a free-standing (110) film of 12 cation layers cut from monoclinic (P21/c) HfO2, bare by r2SCAN+rVV10 (remark: this method missed its lab check) -> cation interlayer relaxation Δd_1,2 vs. bulk (counted from the surface inward, top and bottom averaged) -16.2 %, cation interlayer relaxation Δd_2,3 vs. bulk (counted from the surface inward, top and bottom averaged) 7.0 %, cation interlayer relaxation Δd_3,4 vs. bulk (counted from the surface inward, top and bottom averaged) -4.2 %, cation interlayer relaxation Δd_4,5 vs. bulk (counted from the surface inward, top and bottom averaged) 1.5 %, cation interlayer relaxation Δd_5,6 vs. bulk (counted from the surface inward, top and bottom averaged) -1.0 %, cation interlayer relaxation Δd_6,7 vs. bulk (counted from the surface inward, top and bottom averaged) 0.6 %
a free-standing (100) film of 6 cation layers cut from monoclinic (P21/c) Hf0.5Zr0.5O2, Hf and Zr in alternate planes, in-plane lattice relaxed, with areas as cut, bare by r2SCAN+rVV10 (remark: this method missed its lab check) -> cation interlayer relaxation Δd_1,2 vs. bulk (counted from the surface inward, top and bottom averaged) -1.9 %, cation interlayer relaxation Δd_2,3 vs. bulk (counted from the surface inward, top and bottom averaged) 0.4 %, cation interlayer relaxation Δd_3,4 vs. bulk (counted from the surface inward, top and bottom averaged) -0.1 %
anatase TiO₂ (001) (bulk I41/amd, free-standing slab, 6 cation layers), 6 adsorbed HF per face in a 2×2 cell (57 Å²) by r2SCAN+rVV10 (remark: not checked against measurements) -> cation interlayer relaxation Δd_1,2 vs. bulk (counted from the surface inward, top and bottom averaged) 0.2 %, cation interlayer relaxation Δd_2,3 vs. bulk (counted from the surface inward, top and bottom averaged) -0.3 %, cation interlayer relaxation Δd_3,4 vs. bulk (counted from the surface inward, top and bottom averaged) 0.0 %
free-standing (001) slab of polar orthorhombic (Pca21) ZrO₂ with 6 cation layers, bulk polarization along c, both surfaces with 3 H₂O adsorbed apiece per 27 Å² cell, surface polarity assigned as cleaved by r2SCAN+rVV10 (remark: not checked against measurements; the film left that phase as it relaxed, and what it became depends on the search) -> relaxation of the metal-layer spacing d_1,2 compared with the bulk crystal (first layer on the positive side of the polarization) 9.2 %, relaxation of the metal-layer spacing d_2,3 compared with the bulk crystal (first layer on the positive side of the polarization) -7.1 %, relaxation of the metal-layer spacing d_3,4 compared with the bulk crystal (first layer on the positive side of the polarization) 10.4 %, relaxation of the metal-layer spacing d_4,5 compared with the bulk crystal (first layer on the positive side of the polarization) -7.0 %, relaxation of the metal-layer spacing d_5,6 compared with the bulk crystal (first layer on the positive side of the polarization) 9.1 %
(0001) slab in vacuum with 4 cation layers cleaved from bulk wurtzite GaN (space group P6_3mc), 3 each of F⁻ and H⁺ adsorbed on the positive and negative surfaces, respectively, per 2×2 cell of 35 Å² by r2SCAN+rVV10 (remark: not checked against measurements) -> relaxation of the metal-layer spacing d_1,2 compared with the bulk crystal (first layer on the positive side of the polarization) -0.1 %, relaxation of the metal-layer spacing d_2,3 compared with the bulk crystal (first layer on the positive side of the polarization) 0.0 %, relaxation of the metal-layer spacing d_3,4 compared with the bulk crystal (first layer on the positive side of the polarization) 0.2 %